formula, system, theory, remark, result
aqueous Si–N bond cleavage in Si(OH)3-NH2 (Si3N4 cluster model) by H2O with the assistance of HF, "3 further explicit waters, etchant at 1 mol/L, an alternative to the lowest path found, associative path", ωB97M-V/SMD//B3LYP-D4, this method missed its lab check; ωB97M-V's Si-N barriers are far below those from measured etch rates, ΔG‡ at 25 °C (maximum rise in G from the reactants or any prior minimum) 15.0 kJ mol⁻¹
the aqueous cleavage of the In-O bond of InF2(H2O)-OIn(OH)2(H2O) (a cluster model of In2O3) by HCl, "3 further explicit waters, etchant at 1 mol/L, its parts already together, a path on which the metal first binds the new group", ωB97M-V/C-PCM//B3LYP-D4, "this method missed its lab check; the metal has fewer neighbors than in many solids, so may react far more easily than its film; the metal may hold too few waters; ωB97M-V's barriers on metals are below measured ones; forms with a further bridge, which can be much lower, were left out", ΔG‡ at 25 °C (maximum rise in G from the reactants or any prior minimum) 41.9 kJ mol⁻¹; log10 of the Eyring rate constant per bond (s⁻¹) at 25 °C and 1 M preassociated etchant 5.5
aqueous In–As oxidation reaction between H2O2 and the In(OH)2(H2O)–AsH2 molecular cluster model of InAs, "4 further explicit waters, etchant at 1 mol/L, multistep oxidation", ωB97M-V/SMD//B3LYP-D4, "this method missed its lab check; B3LYP-D4 and ωB97M-V disagree, so the saddle may be misplaced; probably too high, as this functional overestimates saddles with a long O-O bond; the metal has fewer neighbors than in many solids, so may react far more easily than its film; the metal may hold too few waters; ωB97M-V's barriers on metals are below measured ones", ΔG‡ at 25 °C (maximum rise in G from the reactants or any prior minimum) 123.7 kJ mol⁻¹; log10(k_Eyring/s⁻¹) per bond at 25 °C with 1 mol/L etchant -8.9
aqueous cleavage of the Si-O bond of Si(OH)3-OAs(OH)2 (a cluster model of arsenic-doped oxide) by H3PO4 with H3O⁺, "3 further explicit waters, etchant at 1 mol/L, its parts already together, associative path", ωB97M-V/C-PCM//B3LYP-D4, this method missed its lab check, ΔG‡ at 25 °C (maximum rise in G from the reactants or any prior minimum) 69.3 kJ mol⁻¹; log10 of the Eyring rate constant per bond (s⁻¹) at 25 °C and 1 M preassociated etchant 0.7
OH⁻ attack on a SiH(GeH3)F-GeH3 cluster representing SiGe with Si–Ge bond rupture in aqueous medium, "3 further explicit waters, etchant at 1 mol/L, associative path", r²SCAN-D4/SMD//B3LYP-D4, this method missed its lab check; ωB97M-V's barriers for Ge and SiGe are far above those from measured etch rates, ΔG‡ at 25 °C (maximum rise in G from the reactants or any prior minimum) 28.6 kJ mol⁻¹; log10(k_Eyring/s⁻¹) per bond at 25 °C with 1 mol/L etchant 7.8
OH⁻ attack on a Zr(OH)3-OZr(OH)3 cluster representing ZrO2 with Zr–O bond rupture in aqueous medium, "3 further explicit waters, etchant at 1 mol/L, hydrolysis", r²SCAN-D4/SMD//B3LYP-D4, "this method missed its lab check; the metal has fewer neighbors than in many solids, so may react far more easily than its film; the metal may hold too few waters; ωB97M-V's barriers on metals are below measured ones; forms with a further bridge, which can be much lower, were left out", ΔG‡ at 25 °C (maximum rise in G from the reactants or any prior minimum) 42.3 kJ mol⁻¹; log10(k_Eyring/s⁻¹) per bond at 25 °C with 1 mol/L etchant 5.4
aqueous-phase Si–N bond breaking by H3PO4 in silicon nitride modeled by the Si(NH2)3-NH2 cluster, "no further explicit waters, etchant at 1 mol/L, associative path", DLPNO-CCSD(T)/CBS//B3LYP-D4 plus ωB97M-V/SMD solvation, this method missed its lab check; ωB97M-V's Si-N barriers are far below those from measured etch rates, ΔG‡ at 25 °C (maximum rise in G from the reactants or any prior minimum) 36.1 kJ mol⁻¹; log10(k_Eyring/s⁻¹) per bond at 25 °C with 1 mol/L etchant 6.5
the aqueous cleavage of the Zr-O bond of Zr(OH)3-OZr(OH)3 (a cluster model of ZrO2) by F⁻, "2 further explicit waters, etchant at 1 mol/L, a path on which the metal first binds the new group", LC-ωPBE-D3(BJ)/SMD//B3LYP-D4, "this method missed its lab check; the metal has fewer neighbors than in many solids, so may react far more easily than its film; the metal may hold too few waters; ωB97M-V's barriers on metals are below measured ones; forms with a further bridge, which can be much lower, were left out", ΔG‡ at 25 °C (maximum rise in G from the reactants or any prior minimum) 52.9 kJ mol⁻¹; log10(k_Eyring/s⁻¹) per bond at 25 °C with 1 mol/L etchant 3.5
reaction in which HF cleaves the B–O bond of the borosilicate glass model fragment B(OH)2-OSi(OH)3 in an aqueous medium, "no further explicit waters, etchant at 1 mol/L, associative path", PBE0-D3(BJ)/SMD//B3LYP-D4, this method missed its lab check, ΔG‡ at 25 °C (maximum rise in G from the reactants or any prior minimum) 97.7 kJ mol⁻¹; log10(k_Eyring/s⁻¹) per bond at 25 °C with 1 mol/L etchant -4.3
the aqueous cleavage of the Si-N bond of Si(CH3)(NH2)2-NHSiH3 (a cluster model of SiCN) by H2PO4⁻, "3 further explicit waters, etchant at 1 mol/L, associative path", ωB97M-V/SMD//B3LYP-D4, "this method missed its lab check; probably overstates the barrier, as another protonated group would leave first; ωB97M-V's Si-N barriers are far below those from measured etch rates", "effective activation Gibbs energy at 25 °C (maximum rise above the lowest preceding minimum, reactants and off-path minima included) 38.9 kJ mol⁻¹; log10(k_Eyring/s⁻¹) per bond at 25 °C with 1 mol/L etchant 6.0"
cleavage of the Si–N bond by aqueous F⁻ in the Si(OH)3-N(CH3)SiH3 cluster model of SiCN, "3 further explicit waters, etchant at 1 mol/L, associative path", ωB97M-V/C-PCM//B3LYP-D4, this method missed its lab check; ωB97M-V's Si-N barriers are far below those from measured etch rates, ΔG‡ at 25 °C (maximum rise in G from the reactants or any prior minimum) 56.6 kJ mol⁻¹; log10(k_Eyring/s⁻¹) per bond at 25 °C with 1 mol/L etchant 2.9
aqueous-phase reaction in which ClO⁻ oxidizes the Ge-Ge bond of the germanium model cluster Ge(GeH3)2(OH)-GeH3, "3 further explicit waters, etchant at 1 mol/L, one-step oxidation", r²SCAN-D4/SMD//B3LYP-D4, "this method missed its lab check; only the oxidant's O transfer was searched, and its Cl transfer may be much faster; ωB97M-V's barriers for Ge and SiGe are far above those from measured etch rates", ΔG‡ at 25 °C (maximum rise in G from the reactants or any prior minimum) 60.6 kJ mol⁻¹; log10(k_Eyring/s⁻¹) per bond at 25 °C with 1 mol/L etchant 2.2
aqueous Si–Ge oxidation reaction between H2SO5 and the SiH(GeH3)(OH)–GeH3 molecular cluster model of SiGe, "3 further explicit waters, etchant at 1 mol/L, its parts already together, multistep oxidation", PBE0-D3(BJ)/SMD//B3LYP-D4, this method missed its lab check; ωB97M-V's barriers for Ge and SiGe are far above those from measured etch rates, ΔG‡ at 25 °C (maximum rise in G from the reactants or any prior minimum) 78.2 kJ mol⁻¹; log10 of the Eyring rate constant per bond (s⁻¹) at 25 °C and 1 M preassociated etchant -0.9
water attack on cluster-modeled AlP (Al(OH)2(H2O)-PH2) with Al-P bond rupture in aqueous solution, "3 further explicit waters, in pure water, hydrolysis", ωB97M-V/C-PCM//B3LYP-D4, "this method missed its lab check; the metal has fewer neighbors than in many solids, so may react far more easily than its film; the metal may hold too few waters; ωB97M-V's barriers on metals are below measured ones", ΔG‡ at 25 °C (maximum rise in G from the reactants or any prior minimum) 55.5 kJ mol⁻¹; log10 of the per-bond transition state theory rate in s⁻¹ at 25 °C in pure H2O 3.1
the aqueous cleavage of the Si-N bond of SiF3-N(SiH3)2 (a cluster model of silicon nitride) by F⁻, "2 further explicit waters, etchant at 1 mol/L, associative path", ωB97M-V/C-PCM//B3LYP-D4, this method missed its lab check; ωB97M-V's Si-N barriers are far below those from measured etch rates, ΔG‡ at 25 °C (maximum rise in G from the reactants or any prior minimum) 56.8 kJ mol⁻¹; log10(k_Eyring/s⁻¹) per bond at 25 °C with 1 mol/L etchant 2.8
Mo–N hydrolysis step in wet etching of surface-oxidized molybdenum nitride by pure water (MoO2(OH)-NHMoO2OH cluster), "3 further explicit waters, in pure water, hydrolysis", LC-ωPBE-D3(BJ)/SMD//B3LYP-D4, "this method missed its lab check; the metal has fewer neighbors than in many solids, so may react far more easily than its film; the metal may hold too few waters; ωB97M-V's barriers on metals are below measured ones; forms with a further bridge, which can be much lower, were left out", ΔG‡ at 25 °C (maximum rise in G from the reactants or any prior minimum) 23.5 kJ mol⁻¹; log10 of the per-bond transition state theory rate in s⁻¹ at 25 °C in pure H2O 8.7
Si–C bond cleavage by HF in the low-k organosilicate cluster model Si(CH3)(OH)2-CH3 in aqueous solution, "3 further explicit waters, etchant at 1 mol/L, dissociative path", r²SCAN-D4/SMD//B3LYP-D4, this method missed its lab check, ΔG‡ at 25 °C (maximum rise in G from the reactants or any prior minimum) 145.9 kJ mol⁻¹; log10(k_Eyring/s⁻¹) per bond at 25 °C with 1 mol/L etchant -12.8
"breaking of the In-N bond in a cluster model of InN, In(NH2)2(NH3)-NHIn(NH2)2(NH3), by HF with H3O⁺ participation in the aqueous phase", "3 further explicit waters, etchant at 1 mol/L, its parts already together, an alternative to the lowest path found, direct path with no adduct", r²SCAN-D4/SMD//B3LYP-D4, "this method missed its lab check; the metal has fewer neighbors than in many solids, so may react far more easily than its film; the metal may hold too few waters; ωB97M-V's barriers on metals are below measured ones; forms with a further bridge, which can be much lower, were left out", ΔG‡ at 25 °C (maximum rise in G from the reactants or any prior minimum) 88.9 kJ mol⁻¹
"aqueous F⁻/NH4⁺ cleavage of the Ge–Ge bond in GeH(OH)2–GeH3, a cluster model for germanium", "3 further explicit waters, etchant at 1 mol/L, its parts already together, direct path with no adduct", PBE0-D3(BJ)/SMD//B3LYP-D4, this method missed its lab check; ωB97M-V's barriers for Ge and SiGe are far above those from measured etch rates, ΔG‡ at 25 °C (maximum rise in G from the reactants or any prior minimum) 119.2 kJ mol⁻¹; log10 of the Eyring rate constant per bond (s⁻¹) at 25 °C and 1 M preassociated etchant -8.1
water attack on cluster-modeled SiGe (Si(GeH3)(OH)2-GeH3) with Si-Ge bond rupture in aqueous solution, "4 further explicit waters, in pure water, associative path", ωB97M-V/C-PCM//B3LYP-D4, this method missed its lab check; ωB97M-V's barriers for Ge and SiGe are far above those from measured etch rates, ΔG‡ at 25 °C (maximum rise in G from the reactants or any prior minimum) 74.6 kJ mol⁻¹; log10 of the per-bond transition state theory rate in s⁻¹ at 25 °C in pure H2O -0.3
aqueous cleavage of the Si-N bond of Si(OSi(OH)3)(OH)2-NHSiH3 (a cluster model of nitride with silica on it) by OH⁻ with N(CH3)4⁺, "3 further explicit waters, etchant at 1 mol/L, its parts already together, associative path", LC-ωPBE-D3(BJ)/SMD//B3LYP-D4, this method missed its lab check; ωB97M-V's Si-N barriers are far below those from measured etch rates, ΔG‡ at 25 °C (maximum rise in G from the reactants or any prior minimum) 50.5 kJ mol⁻¹; log10 of the Eyring rate constant per bond (s⁻¹) at 25 °C and 1 M preassociated etchant 3.9
the aqueous cleavage of the Si-N bond of Si(OH)3-NH2 (a cluster model of silicon nitride) by HF2⁻, "no further explicit waters, etchant at 1 mol/L, associative path", ωB97M-V/SMD//B3LYP-D4, this method missed its lab check; with so few waters the barrier may be far off; ωB97M-V's Si-N barriers are far below those from measured etch rates, "ΔG‡ at 25 °C (maximum rise in G from the reactants or any prior minimum) 48.3 kJ mol⁻¹; log10(k_Eyring/s⁻¹) per bond at 25 °C with 1 mol/L etchant 4.3; log_10 of the second-order transition-state theory rate constant per bond in M⁻¹ s⁻¹ (25 °C, dilute limit) 4.9"
SiF3-OAl(OH)3⁻ Si-O bond cleaved by HF2⁻ in water (cluster model of Al silicate), "3 further explicit waters, etchant at 1 mol/L, an alternative to the lowest path found, associative path", ωB97M-V/C-PCM//B3LYP-D4, "this method missed its lab check; continuum solvation is poor at so high a charge; the metal has fewer neighbors than in many solids, so may react far more easily than its film; the metal may hold too few waters; forms with a further bridge, which can be much lower, were left out", ΔG‡ at 25 °C (maximum rise in G from the reactants or any prior minimum) 49.4 kJ mol⁻¹
the aqueous oxidation of the Ge-Si bond of GeH(SiH3)2-SiH3 (a cluster model of SiGe) by H2SO5, "3 further explicit waters, etchant at 1 mol/L, its parts already together, one-step oxidation", LC-ωPBE-D3(BJ)/SMD//B3LYP-D4, this method missed its lab check; ωB97M-V's barriers for Ge and SiGe are far above those from measured etch rates, ΔG‡ at 25 °C (maximum rise in G from the reactants or any prior minimum) 151.2 kJ mol⁻¹; log10 of the Eyring rate constant per bond (s⁻¹) at 25 °C and 1 M preassociated etchant -13.7
"Ge(GeH3)2(OH)-GeH3 + H2SO5 reaction in water (Ge–Ge bond oxidation, Ge cluster model)", "3 further explicit waters, etchant at 1 mol/L, its parts already together, one-step oxidation", r²SCAN-D4/SMD//B3LYP-D4, "this method missed its lab check; B3LYP-D4 and ωB97M-V disagree, so the saddle may be misplaced; ωB97M-V's barriers for Ge and SiGe are far above those from measured etch rates", ΔG‡ at 25 °C (maximum rise in G from the reactants or any prior minimum) 53.7 kJ mol⁻¹; log10 of the Eyring rate constant per bond (s⁻¹) at 25 °C and 1 M preassociated etchant 3.4
the aqueous cleavage of the Ge-Ge bond of Ge(GeH3)(OH)2-GeH3 (a cluster model of germanium) by OH⁻, "1 further explicit water, etchant at 1 mol/L, associative path", ωB97M-V/C-PCM//B3LYP-D4, this method missed its lab check; with so few waters the barrier may be far off; ωB97M-V's barriers for Ge and SiGe are far above those from measured etch rates, ΔG‡ at 25 °C (maximum rise in G from the reactants or any prior minimum) 44.8 kJ mol⁻¹; log10(k_Eyring/s⁻¹) per bond at 25 °C with 1 mol/L etchant 4.9
aqueous Si-Si bond oxidation reaction SiH(SiH3)2-SiH3 + H2O2 (cluster model of silicon), "6 further explicit waters, etchant at 1 mol/L, an alternative to the lowest path found, one-step oxidation", ωB97M-V/SMD//B3LYP-D4, this method missed its lab check, ΔG‡ at 25 °C (maximum rise in G from the reactants or any prior minimum) 127.3 kJ mol⁻¹
Si–H bond-breaking reaction of SiH2(OH)-H with water in the aqueous phase, "3 further explicit waters, in pure water, an alternative to the lowest path found, direct path with no adduct", PBE0-D3(BJ)/SMD//B3LYP-D4, this method missed its lab check, ΔG‡ at 25 °C (maximum rise in G from the reactants or any prior minimum) 97.1 kJ mol⁻¹
"aqueous cleavage of the Ge-Ge bond of Ge(OH)2-Ge on an edge of a ten-atom cage cut from germanium and capped with H, as on a (100) face (a cluster model of germanium) by water", "3 further explicit waters, in pure water, direct path with no adduct", ωB97M-V/C-PCM//B3LYP-D4, "this method missed its lab check; rough, as its top isn't a saddle; ωB97M-V's barriers for Ge and SiGe are far above those from measured etch rates", ΔG‡ at 25 °C (maximum rise in G from the reactants or any prior minimum) 130.4 kJ mol⁻¹; log10 of the per-bond transition state theory rate in s⁻¹ at 25 °C in pure H2O -10.1
reaction of H3O⁺(aq) with the SiGe model cluster GeH(SiH3)2-SiH3 that hydrolyzes the Ge–Si bond, "3 further explicit waters, etchant at 1 mol/L, an alternative to the lowest path found, dissociative path", ωB97M-V/C-PCM//B3LYP-D4, "this method missed its lab check; rough, as a constrained structure stands in for a saddle; ωB97M-V's barriers for Ge and SiGe are far above those from measured etch rates", ΔG‡ at 25 °C (maximum rise in G from the reactants or any prior minimum) 208.7 kJ mol⁻¹
aqueous cleavage of the Si-O bond of Si(OH)F2-OH by two HF, "3 further explicit waters, etchant at 1 mol/L, its parts already together, an alternative to the lowest path found, associative path", ωB97M-V/SMD//B3LYP-D4, this method missed its lab check, ΔG‡ at 25 °C (maximum rise in G from the reactants or any prior minimum) 39.9 kJ mol⁻¹
HF-promoted aqueous hydrolysis of SiH3-Br at the Si-Br bond, "3 further explicit waters, etchant at 1 mol/L, associative path", r²SCAN-D4/SMD//B3LYP-D4, "this method missed its lab check; another of the molecules may react from a side branch more easily; another path, with a much lower barrier, may be taken instead; rough, as its top isn't a saddle", ΔG‡ at 25 °C (maximum rise in G from the reactants or any prior minimum) 29.3 kJ mol⁻¹; log10(k_Eyring/s⁻¹) per bond at 25 °C with 1 mol/L etchant 7.7